crystal & space group & system & functional & result \\
\hline
AlB3N2P2 & P21/m & - & GFN1-xTB (tight binding) & electron effective mass m* 1.46 m_e \\
CaMnSi & P4/nmm, no. 129 & (100) slab, film 9.7 angstroms in thickness & PBE & net magnetization 0.74 μB/atom \\